Calculated properties

Calculations on the nearest metal to an H on metal at an O vacancy holding one H (charge -1; with two electrons trapped on metals) in amorphous InGaZnO_x (In/Ga/Zn molar ratio 1/2/1) with HSE06 ΔSCF on r2SCAN geometries (remark: not checked against measurements; a learned potential made the glass; some sites may ionize in a larger cell; some sites aren't minima in HSE06; some sites include a lasting rearrangement of the glass; most sites are probably less stable than at charge +1) yield a scatter (1σ) of the core-level Ga 2p binding-energy shift (over 15 sites where that is Ga) of 0.28 eV.
Calculations on the metal atom (of those within 4 Å) whose 1s level changes most at an O vacancy (charge +2) in a-In-Ga-O (cation ratio In:Ga = 2:1) with HSE06 ΔSCF on r2SCAN geometries (remark: not checked against measurements; a learned potential made the glass; some sites aren't minima in HSE06; some sites include a lasting rearrangement of the glass) yield a scatter (1σ) of the core-level Ga 2p binding-energy shift (over 14 sites where that is Ga) of 0.28 eV.
With HSE06 ΔSCF on r2SCAN geometries, we obtain for the nearest metal to an H on metal at an O vacancy holding one H (charge -1; with two electrons trapped on metals) in amorphous In-Ga-Zn oxide (In:Ga:Zn = 2:1:2) (remark: not checked against measurements; a learned potential made the glass; most sites may ionize in a larger cell; some sites include a lasting rearrangement of the glass; most sites are probably less stable than at charge +1) a scatter (1σ) of the core-level Ga 2p binding-energy shift (over 7 sites where that is Ga) of 0.22 eV.
With LAK ΔSCF on r2SCAN geometries, we obtain for a metal with a share of the trapped electrons at interstitial H (charge -1; with two electrons trapped on metals) in a-Ga-Zn-O (cation ratio Ga:Zn = 1:1) (remark: not checked against measurements; a learned potential made the glass; some sites may ionize in a larger cell; most sites include a lasting rearrangement of the glass) a scatter (1σ) of the core-level Ga 2p binding-energy shift (over 38 sites where that is Ga) of 0.27 eV and a scatter (1σ) of the core-level Zn 2p binding-energy shift (over 27 sites where that is Zn) of 0.39 eV.
With r2SCAN ΔSCF, we obtain for the metal atom (of those within 4 Å) whose 1s level changes most at interstitial H (charge +1) in amorphous InGaZnO_x (In/Ga/Zn molar ratio 4/1/1) (remark: not checked against measurements; a learned potential made the glass; some sites aren't minima in HSE06; some sites include a lasting rearrangement of the glass) a scatter (1σ) of the core-level Ga 2p binding-energy shift (over 4 sites where that is Ga) of 0.48 eV and a scatter (1σ) of the core-level In 3d binding-energy shift (over 22 sites where that is In) of 0.27 eV.